crystal & symmetry & case & functional & remark & result \\
\hline
orthorhombic BaIn$_{4}$Se$_{7}$ & Pmn2$_{1}$ & - & r2SCAN & - & magnetic moment per atom 0.00 Bohr magnetons per atom \\
AlHS & R3m & (01-15) surface & r2SCAN+rVV10 & may be polar & E$_{surf}$ 0.63 J m-2 \\
orthorhombic AsP & Pnma & carriers: electrons, per-atom: 0.1 & r2SCAN & - & r2SCAN superconducting transition temperature at a doping of 0.1 electrons per atom 4.6 K; T$_{c}$ (anisotropic, r2SCAN, 0.1 e⁻/atom doping) 4.6 K; r2SCAN electron-phonon coupling constant λ at a doping of 0.1 electrons per atom 0.64; r2SCAN logarithmically averaged phonon energy ħω_log with 0.1 added electrons per atom 16.2 meV \\
triclinic Li$_{4}$Al$_{2}$Ti$_{5}$Nb$_{4}$O$_{25}$ & P1 & - & r2SCAN & - & shear elastic modulus 69 GPa; modulus of elasticity in tension 181 GPa \\
tetragonal RbInTe$_{2}$ & I4/mcm & - & r2SCAN+rVV10 & without LO-TO splitting & top zone-centre optical mode 188 cm⁻¹ \\
tetragonal MgCu$_{2}$Ge & I4$_{1}$/amd & - & r2SCAN & - & magnetic moment per atom 0.00 Bohr magnetons per atom \\
triclinic Mg$_{4}$ZrN$_{4}$ & P-1 & - & HSE06 & - & computed smallest direct gap 2.56 eV; density 3.54 g cm⁻³; energy above the lowest-energy combination of other phases 117 meV/atom \\
monoclinic SbS$_{2}$ & P2$_{1}$/c & - & derived from perturbation theory for the dielectric response (r2SCAN) & - & largest principal refractive index 3.37; ⟨Z*⟩(Sb) 3.90 e \\
monoclinic Bi$_{4}$Sc$_{2}$In$_{6}$Ga$_{4}$O$_{21}$ & Cm & - & r2SCAN, from the optical spectrum & - & ħω_p (Drude) 3.95 eV \\
cubic Li$_{2}$Hf$_{6}$CON$_{6}$ & Fm-3m & - & r2SCAN & - & transparency bandwidth above the lowest plasmon energy 0.82 eV; width of the energy window where the principal components of Re ε differ in sign 0.00 eV; C* 26; lightness L* 40; red–green coordinate a* -5; CIELAB yellow-blue coordinate b* -25 \\
Rb2CdGeTe4 & I-42m & - & HSE06 & - & computed band gap E$_{g}$ 1.30 eV \\
hexagonal YNbB$_{4}$ & P6/mmm & - & r2SCAN, harmonic & - & lowest zone-center optical phonon frequency from r2SCAN (imaginary modes shown as negative) 193 cm⁻¹; largest vibrational wavenumber at the Brillouin-zone centre (r2SCAN, LO shift omitted) 755 cm⁻¹; ω$_{min}$ at cell-doubling q-points (r2SCAN, negative if imaginary) 125 cm⁻¹; frequency of the most unstable phonon mode from r2SCAN (negative, or 0 if all modes are stable) 0 cm⁻¹; maximum phonon wavenumber at the r2SCAN level 776 cm⁻¹; phonon DOS centroid (r2SCAN) 472 cm⁻¹ \\